Calculated properties

compound, method, remark, log10 of the high-pressure-limit rate constant in s⁻¹ at 200 °C, log10 of the high-pressure-limit rate constant in s⁻¹ at 300 °C, log10 of the high-pressure-limit rate constant in s⁻¹ at 400 °C
gas-phase reaction Ti(vinyl)(NMe2)3 → TiH(NMe2)3 + C2H2, transition-state theory on CCSD(T)//PBE0-D3(BJ), not checked against measurements, -9.4, -5.4, -2.6
the gas-phase reaction GaH2(tBu) → GaH + isobutane, transition-state theory on PBE0-D3(BJ)//ωB97M-V, not checked against measurements, -10.9, -6.7, -3.8
the gas-phase reaction Te(OEt)2 → Te(OH)(OEt) + C2H4, transition-state theory on PBE0-D3(BJ), not checked against measurements, -12.2, -7.6, -4.3
gas-phase reaction Hf(iPr)Cl3 → HfHCl3 + propene, transition-state theory on r2SCAN-D4//PBE0-D3(BJ), not checked against measurements; the saddle lies below the separated products, -1.2, 1.3, 3.0
gas-phase reaction Y(NEtMe)3 → YH(NEtMe)2 + MeN=CHMe, transition-state theory on CCSD(T)//PBE0-D3(BJ), not checked against measurements; the saddle lies below the separated products, 0.9, 4.3, 6.8
gas-phase reaction SbH2(nPr) → SbH3 + propene, transition-state theory on r2SCAN-D4//PBE0-D3(BJ), not checked against measurements, -10.7, -6.4, -3.4
the gas-phase reaction PH2F → PH + HF, transition-state theory on ωB97M-V//PBE0-D3(BJ), not checked against measurements; the program warned about an electronic state; the products need a change of spin, -20.1, -14.2, -9.9
the gas-phase reaction La(OEt)3 → La(OH)(OEt)2 + C2H4, transition-state theory on r2SCAN-D4//PBE0-D3(BJ), not checked against measurements, -15.8, -10.6, -7.0
the gas-phase reaction In(NiPr2)3 → In(NHiPr)(NiPr2)2 + propene, transition-state theory on PBE0-D3(BJ), not checked against measurements, -13.1, -8.5, -5.2
gas-phase reaction Ti(NMe2)3(OEt) → TiH(NMe2)3 + MeCHO, transition-state theory on ωB97M(2)//PBE0-D3(BJ), not checked against measurements; the saddle lies below the separated products, -12.0, -7.6, -4.5
gas-phase reaction V(NEtMe)4 → V(NHMe)(NEtMe)3 + C2H4, transition-state theory on r2SCAN-D4//PBE0-D3(BJ), not checked against measurements, -15.2, -10.2, -6.7
gas-phase reaction Zr(iPr)(NMe2)3 → ZrH(NMe2)3 + propene, transition-state theory on PBE0-D3(BJ), not checked against measurements, -1.6, 0.9, 2.7
gas-phase reaction BMe2(OtBu) → BMe2(OH) + Me2C=CH2, transition-state theory on ωB97M-V//PBE0-D3(BJ), not checked against measurements, -11.4, -6.9, -3.8
gas-phase reaction AsH2(NCO) → AsH + HNCO, transition-state theory on CCSD(T)//PBE0-D3(BJ), not checked against measurements; the products need a change of spin, -10.7, -6.4, -3.4
gas-phase reaction ZnH2 → Zn + H2, transition-state theory on PBE0-D3(BJ), not checked against measurements, -20.4, -14.3, -10.0
gas-phase reaction SnH3(NEt2) → SnH3(NHEt) + C2H4, transition-state theory on r2SCAN-D4//PBE0-D3(BJ), not checked against measurements, -13.9, -9.1, -5.8